Crystal; Space group; Case; Functional; Result
Sb2AsS2; No. 12; +1.5% (100) biaxial strain; DFT (LDA); "DOS within ~0.2 eV of E_F 0.022 states/eV per atom; strain-induced change in total energy 2.675 meV atom⁻¹; average in-plane stress (tensile positive) 1.276 GPa"
SrPd2AsP3; No. 44; -1.6% (010) biaxial strain; DFT (LDA); "DOS within ~0.2 eV of E_F 0.176 states/eV per atom; strain-induced change in total energy 6.287 meV atom⁻¹; average in-plane stress (tensile positive) -3.416 GPa"
NbRuMo4; No. 65; -; HISS; "DOS within ~0.2 eV of E_F 0.577 states/eV per atom; G_H 130.2 GPa; E_Hill 339.2 GPa; ν_H 0.302; isotropic aggregate V_P 6.642 km/s; S-wave velocity of the polycrystalline material 3.535 km/s"
BaVCoP2; No. 119; P = 6 GPa; WC; "DOS within ~0.2 eV of E_F 0.885 states/eV per atom; spin polarization near the Fermi level 32.80 %; maximum site-projected spin moment 0.355 Bohr magnetons"